bare Cu(111), tricarbonyl(1,3-cyclohexadiene)ruthenium adsorbed on a full inhibitor layer of pyridine (bound by pyridine → C5H4N* + ½ H2; 4.7 per nm²), less one molecule per cell,, 1.48 nm² cell by transition-state theory on rev-vdW-DF2//r2SCAN+rVV10 (remark: not checked against measurements; with estimated vibrations) → lg(k_des/s⁻¹), molecular desorption, T = 150 °C 12.6
bare W(110) surface, triisobutylaluminium adsorbed on a full inhibitor layer of butanethiol (bound by BuSH → C4H9S* + ½ H2; 6.1 per nm²), 1.48 nm² cell by transition-state theory on optB88-vdW//r2SCAN+rVV10 (remark: not checked against measurements; with estimated vibrations) → lg(k_des/s⁻¹), molecular desorption, T = 150 °C 11.6
amorphous Al2O3 with 7.2 OH per nm², HfCl4 adsorbed on a full inhibitor layer of bis(dimethylamino)dimethylsilane (bound by SiMe2(NMe2)2 + H* → SiC4H12N* + C2H7N; 1.8 per nm²), 1.11 nm² cell by transition-state theory on ωB97M-V//r2SCAN+rVV10 (remark: not checked against measurements; one patch of a glass that a learned potential made; the slab has a lower form; with estimated vibrations) → lg(k_des/s⁻¹), molecular desorption, T = 150 °C -2.9, lg(k_des/s⁻¹), molecular desorption, T = 250 °C 0.9, lg(k_des/s⁻¹), molecular desorption, T = 350 °C 3.5
β-Si3N4(0001) with 6.0 OH and 6.0 NH per nm², carrying the product of Ru(chd)(CO)3 → Ru(chd)(CO)2* + CO, H2 adsorbed, 1.50 nm² cell by transition-state theory on ωB97M-V//r2SCAN+rVV10 (remark: not checked against measurements; the reference surface relaxed to a lower form; the slab has a lower form) → lg(k_des/s⁻¹), molecular desorption, T = 150 °C 12.9, lg(k_des/s⁻¹), molecular desorption, T = 250 °C 12.9, lg(k_des/s⁻¹), molecular desorption, T = 350 °C 12.9, lg(k_des/s⁻¹), molecular desorption, T = 450 °C 12.9
bare Ru(0001) surface, tricarbonyl(trimethylenemethane)ruthenium adsorbed on a full inhibitor layer of (dimethylamino)trimethylsilane (bound by SiMe3(NMe2) → SiC5H14N* + ½ H2; 1.9 per nm²), 1.57 nm² cell by transition-state theory on optB88-vdW//r2SCAN+rVV10 (remark: not checked against measurements; it binds more strongly between the inhibitors; with estimated vibrations) → lg(k_des/s⁻¹), molecular desorption, T = 150 °C 12.3
methylated amorphous SiO2 with 2.8 × 10¹⁴ Si-CH3/cm² and 1.4 × 10¹⁴ OH/cm² (SiOCH model), TiI4 adsorbed on a full inhibitor layer of (dimethylamino)trimethylsilane (bound by SiMe3(NMe2) + H* → SiC3H9* + C2H7N; 0.7 per nm²), 1.45 nm² cell by transition-state theory on optB88-vdW//r2SCAN+rVV10 (remark: not checked against measurements; one patch of a glass that a learned potential made; the slab may have a lower form; with estimated vibrations) → lg(k_des/s⁻¹), molecular desorption, T = 250 °C 10.8, lg(k_des/s⁻¹), molecular desorption, T = 400 °C 12.3, lg(k_des/s⁻¹), molecular desorption, T = 550 °C 13.2
TiN (100), bare, bis(ethylcyclopentadienyl)ruthenium adsorbed on a full inhibitor layer of octylphosphonic acid (bound by OctPO3H2 → PC8H18O3* + ½ H2; 5.0 per nm²), 1.78 nm² cell by transition-state theory on optB88-vdW//r2SCAN+rVV10 (remark: not checked against measurements; its electronic state is in doubt; with estimated vibrations) → lg(k_des/s⁻¹), molecular desorption, T = 150 °C 11.3, lg(k_des/s⁻¹), molecular desorption, T = 250 °C 12.6
amorphous HfO2 with 6.7 OH per nm², HfCl4 adsorbed on a full inhibitor layer of pivalic acid (bound by tBuCOOH + OH* → C5H9O2* + H2O; 3.3 per nm²), 1.19 nm² cell by transition-state theory on ωB97M-V//r2SCAN+rVV10 (remark: not checked against measurements; it binds more strongly between the inhibitors; one patch of a glass that a learned potential made; rates may be too high at low temperature; with estimated vibrations) → lg(k_des/s⁻¹), molecular desorption, T = 150 °C 11.4, lg(k_des/s⁻¹), molecular desorption, T = 250 °C 12.4, lg(k_des/s⁻¹), molecular desorption, T = 350 °C 13.0
(110) face of molybdenum with a half monolayer of atomic oxygen adsorbed in threefold hollow positions (2×1 periodicity), tricarbonyl(trimethylenemethane)ruthenium adsorbed on a full inhibitor layer of aniline (bound by aniline → C6H6N* + ½ H2; 3.9 per nm²), 1.82 nm² cell by transition-state theory on optB88-vdW//r2SCAN+rVV10 (remark: not checked against measurements; with estimated vibrations) → lg(k_des/s⁻¹), molecular desorption, T = 150 °C 12.0
amorphous WO3 slab with a surface OH density of 4.1 per nm², modeling the native oxide on tungsten, tricarbonyl(trimethylenemethane)ruthenium adsorbed on a full inhibitor layer of 3-hexyne (bound by hexyne + H* → C6H11*; 2.7 per nm²), 1.46 nm² cell by transition-state theory on rev-vdW-DF2//r2SCAN+rVV10 (remark: not checked against measurements; one patch of a glass that a learned potential made; with estimated vibrations) → lg(k_des/s⁻¹), molecular desorption, T = 150 °C 12.0